Within rVV10, SnWS2Se2 [P3m1] is found to have a density of states within about 0.4 eV of the Fermi energy of 0.272 states/eV per atom. Within PBE, Pt₂Si [#139] is found to have a density of states within about 0.4 eV of the Fermi energy of 0.277 states/eV per atom. V_{Ti}⁰ in Ti₂AlN [#63] (-0.5% biaxial strain in the (10-10) plane of the ordered structure, 32-atom supercell) was studied in r²SCAN+rVV10, where its density of states within about 0.4 eV of the Fermi energy equals 0.400 states/eV per atom. Within rev-vdW-DF2, Cᵢ⁰ in YSc₃B₈ [#191] (24-atom host supercell) is found to have a density of states within about 0.4 eV of the Fermi energy of 0.291 states/eV per atom. V_{Te}⁰ (next to 3 Mo) in MoTaTe₄ [#187] (24-atom host supercell) was studied in rev-vdW-DF2 (remark: doubtful: the cells may differ in a second way, such as a distortion that only some of them made, so their differences needn't come from the stated change), where its density of states within about 0.4 eV of the Fermi energy equals 0.579 states/eV per atom. A neutral Sn vacancy (next to 3 Ca and 6 Cd) in CaCdSn [P31m] (27-atom cell) was studied in LDA, where its density of states within about 0.4 eV of the Fermi energy equals 0.267 states/eV per atom. Ga_{Sn} in SnSi₃C₂Ge₂ [#160] (1 of 4 replaced) was studied in rSCAN, where its density of states within about 0.4 eV of the Fermi energy equals 0.110 states/eV per atom. CaHfNi₁₀ [#191] was studied in PBEsol, where its density of states within about 0.4 eV of the Fermi energy equals 1.118 states/eV per atom, its spin polarisation near the Fermi level equals -22.37 % and its largest atomic spin magnetic moment equals 0.290 Bohr magnetons. Ta_{Hf}⁰ in HfTaNb₂N₄ [#156] (32-atom host supercell) was studied in PBEsol, where its density of states within about 0.4 eV of the Fermi energy equals 0.253 states/eV per atom. Sb substituting for Sn in SnGe [F-43m] (1 in 16) was studied in PBEsol, where its density of states within about 0.4 eV of the Fermi energy equals 0.137 states/eV per atom. A neutral S vacancy (site 5 of 6) in TaMo3S6Se2 [Pm] (24-atom cell) was studied in r²SCAN+D3(BJ)-ATM+SOC, where its density of states within about 0.4 eV of the Fermi energy equals 0.310 states/eV per atom. ZrMo₂ [#141] (-0.8% biaxial strain in the (001) plane) was studied in r²SCAN, where its density of states within about 0.4 eV of the Fermi energy equals 0.560 states/eV per atom. V_{Ge}⁰ (site 1 of 4) in SnSi₃Ge₄ [#160] (32-atom host supercell) was studied in PBEsol, where its density of states within about 0.4 eV of the Fermi energy equals 0.178 states/eV per atom. alpha-MoSi₂ was studied in PBEsol, where its density of states within about 0.4 eV of the Fermi energy equals 0.118 states/eV per atom, its isotropically averaged Drude plasma energy equals 2.406 eV, its bare in-plane plasma frequency ωp,ab equals 2.217 eV, its intraband plasma energy for polarisation parallel to the c axis equals 2.745 eV, its ρ × λ (directional average) equals 51.91 10⁻¹⁶ Ω m² and its bulk resistivity × MFP, basal plane equals 58.70 10⁻¹⁶ Ω m². Within BLYP, V_{Ta}⁰ in half-Heusler TaCoSb (24-atom host supercell) (remark: doubtful) is found to have a density of states within about 0.4 eV of the Fermi energy of 0.562 states/eV per atom. Pb_{As} (site 2 of 2) in Nb₃AsP₂ [#44] (25% Pb substitution) was studied in r²SCAN, where its density of states within about 0.4 eV of the Fermi energy equals 0.313 states/eV per atom. Ru substituting for Co (next to 6 Co, 2 Ni and 4 Rh) in RhCo2Ni [Pmm2] (25% Ru) was studied in r²SCAN, where its density of states within about 0.4 eV of the Fermi energy equals 0.928 states/eV per atom, its spin polarisation near the Fermi level equals -38.40 %, its M_tot per cell equals 10.01 Bohr magnetons and its largest atomic spin magnetic moment equals 2.111 Bohr magnetons. Within revPBE, ZrTi₇N₄ [#38] is found to have a density of states within about 0.4 eV of the Fermi energy of 0.529 states/eV per atom. Within PBEsol, Pt_{Bi}⁰ in La₃Pt₃Bi₄ [#220] (40-atom host supercell) is found to have a density of states within about 0.4 eV of the Fermi energy of 0.746 states/eV per atom. Within PBEsol, Ge_{Si} in Be₄NiSi [#216] (1 of 8 replaced) (remark: doubtful) is found to have a density of states within about 0.4 eV of the Fermi energy of 0.242 states/eV per atom. Sc_{Ta} in Ta₂VC₃ [#139] (10% Sc substitution) was studied in r²SCAN, where its density of states within about 0.4 eV of the Fermi energy equals 0.378 states/eV per atom. Within LDA, NbTi3Si4 [Pmmm] is found to have a density of states within about 0.4 eV of the Fermi energy of 0.586 states/eV per atom. Within r²SCAN, ScHf₄AlN₂ [#187] is found to have a density of states within about 0.4 eV of the Fermi energy of 0.569 states/eV per atom. Within PBE, V_{Ni}⁰ (site 4 of 4) in Fe₂CoNi₅ [#47] (32-atom host supercell) is found to have a density of states within about 0.4 eV of the Fermi energy of 0.826 states/eV per atom, a spin polarisation near the Fermi level of -55.66 %, a M_tot per cell of 41.72 Bohr magnetons and a largest atomic spin magnetic moment of 2.868 Bohr magnetons.